DFT results

Task: estimate the ωB97M-V//ωB97X-D3(BJ) result for the gas-phase dissociative ionization e⁻ + RhMe(CO)3 → Rh(CO)3⁺ + CH3 + 2 e⁻ (remark: not checked against measurements).
Answer: thermochemical threshold E_th(0 K) 9.69 eV

Q: What does HSE06-D3(BJ)//r2SCAN+rVV10 give for the etch step (*O)SiF3 + H2(g) → *OH + SiHF3(g) (H2 breaking the last Si-O back bond; once the site has reacted with 2 HF) on (101) surface of α-cristobalite SiO₂ with a single-silanol density of 4.9 nm⁻² (1.63 nm² cell) (remark: not checked against measurements)?
A: The E_ads of the reactant (negative if bound) is -0.08 eV, the E_rxn (non-interacting products minus non-interacting reactants) is 1.11 eV, the final-state energy relative to the separated reactants (products still adsorbed) is 0.88 eV and the desorption energy E_des of the volatile product is 0.23 eV.

Task: estimate the RPBE ΔSCF on r2SCAN+rVV10 geometries result for a C atom (in C4H10Al; bonded to 2 H, C and Al, and to Mo of the surface) of reacted AlEt3 (split into C4H10Al (on Mo) and C2H5 (on Mo)) on bare Mo(110) slab (coverage 0.89 per nm²) (remark: not checked against measurements; other products may be lower).
Answer: core-level C 1s binding-energy shift (relative to C bonded to 2 H, C and Al in gaseous AlEt3, after adding the adsorbate-free surface's work function) -1.21 eV

Q: What does HSE06 give for polar o-ZrO₂ (Pca21) with 12.5% La on the cation sublattice, 3.12% compensating vacancies on the O sublattice and sequential dopant filling of neighboring cation planes normal to the a axis (stress-free, Zr28La4O62 cell) (remark: not checked against measurements; the polar phase is strongly distorted; a more distorted form of the stress-free polar phase is lower; the cell is held, and may deform if free)?
A: The direction-averaged optical permittivity is 4.58.

Q: What does rev-vdW-DF2 give for the RuH(PF₃)₃* → Ru(PF₃)₃* + H* step on ruthenium/silicon-terminated CsCl-type RuSi(110) (remark: this method puts whole depositions too far uphill)?
A: The reaction energy E_rxn, non-interacting separate adsorbates is 0.12 eV.

Q: What does ωB97M-V//ωB97X-D3(BJ) give for gaseous HfPhCl3 (name: trichloro(phenyl)hafnium)?
A: The cation relaxation energy (E_relaxed − E_neutral geometry) is -0.40 eV and the anion relaxation energy (E_relaxed − E_neutral geometry) is -0.28 eV.

Q: What does HISS give for a Sb dopant on a Ga site (Sb_Ga) in IGZO in #10 (with its cations ordered, net spin 1 μB at charge +1 and 0 μB at charge 0) (remark: one charge is never the lowest (negative U); such values missed their lab check)?
A: The reorganisation energy λ for q = +1, starting at the q = 0 equilibrium geometry is 1.53 eV, the Huang–Rhys S of the final charge state +1 after a vertical transition at the geometry of charge state 0 is 45, the effective phonon energy at charge +1, +1/0 configuration coordinate is 30 meV, the reorganisation energy λ for q = 0, starting at the q = +1 equilibrium geometry is 1.14 eV, the Huang–Rhys S of the final charge state 0 after a vertical transition at the geometry of charge state +1 is 43 and the effective phonon energy at charge 0, +1/0 configuration coordinate is 23 meV.

Task: estimate the PBE0-D3(BJ) result for the gas-phase reaction InHF2 → InF2 + H (remark: not checked against measurements).
Answer: bond dissociation enthalpy at 298 K 275.0 kJ/mol and entropy of reaction at 298 K and 1 bar 114 J/(mol K)

Q: What does r2SCAN+rVV10 give for scandium-doped wurtzite GaN (16.7% of cation sites) ((0001) film at -2% biaxial strain, one quasi-random Ga40Sc8N48 cell)?
A: The mass density ρ is 5.761 g/cm³, the effective polar phonon frequency perpendicular to c is 570 cm⁻¹ and the effective polar phonon frequency along the c axis is 533 cm⁻¹.

Q: What does scalar-relativistic MP2 give for the Co + Ru system (two neutral atoms in free space) (lowest electronic state found, classical scattering by the repulsive part of the potential, by centre-of-mass energy) (remark: not checked against measurements; less sure, as one determinant describes the pair poorly; far from CCSD(T), as second order isn't enough)?
A: The transport cross section at 100 eV is 3.62 Å², the transport cross section at 300 eV is 2.38 Å², the transport cross section at 1000 eV is 1.37 Å² and the transport cross section at 3000 eV is 0.742 Å².

Q: What does ωB97X-D3(BJ) give for gaseous CoOI2 (name: diiodooxocobalt) (remark: a ground state's spin is unsure)?
A: The harmonic vibrational frequency of mode 1 of 6 (ascending order) is 90 cm⁻¹, the harmonic vibrational frequency of mode 2 of 6 (ascending order) is 94 cm⁻¹, the harmonic vibrational frequency of mode 3 of 6 (ascending order) is 103 cm⁻¹, the harmonic vibrational frequency of mode 4 of 6 (ascending order) is 176 cm⁻¹, the harmonic vibrational frequency of mode 5 of 6 (ascending order) is 214 cm⁻¹ and the harmonic vibrational frequency of mode 6 of 6 (ascending order) is 838 cm⁻¹.

Task: estimate the LDA on rescaled PBEsol geometries result for the (221) surface of Rh in Fm-3m (unreconstructed, vicinal to (111)) (remark: not checked against measurements).
Answer: surface energy 2.94 J/m²